Computed values

Formula & Space group & System & Method & Remark & Result \\
\hline
FeB2 & P6/mmm & - & GGA-PBEsol & - & density of states within about 0.2 eV of the Fermi level 0.649 states/eV per atom; mean Fermi velocity 3.367 10⁵ m/s; spin polarisation near the Fermi level -47.07 %; largest spin moment on one atom 0.604 μB \\
Gd3Au4Zn7 & Immm & - & PBE+U & - & largest spin moment on one atom 6.940 μB \\
Cr2CN & R-3m & spin-polarized, FM & GGA-PBE & - & lattice constant a 2.896 Å; lattice constant c 14.31 Å; density 6.229 g/cm³; mean distance to the nearest neighbour 2.044 Å \\
Sc2InAlO6 & R3 & - & HSE03 & - & theoretical smallest direct gap 4.810 eV \\
CuMn7C2 & P4/mmm & - & r²SCAN & doubtful: it includes the strain energy of another functional's geometry & formation energy 0.3 eV per atom \\
MgSnCTe & R3m & - & GGA-PBEsol & - & density 4.868 g/cm³; mean distance to the nearest neighbour 2.313 Å; lattice constant a 3.953 Å; lattice constant c 21.38 Å; mean distance from the Te site to its 4 nearest neighbours 2.925 Å \\
In4Te2SeS & P3m1 & P3m1 configuration, 0% heteroatomic pairs & PBE+D3 & doubtful: it includes the strain energy of another functional's geometry & energy relative to the P3m1 order with 25% unlike pairs -0.565 meV/atom \\
KRb3Ni2O4 & Amm2 & -2.4% biaxial strain in the (001) plane & SevenNet-l3i5 (machine-learned potential) & - & volume 22 Å³ per atom \\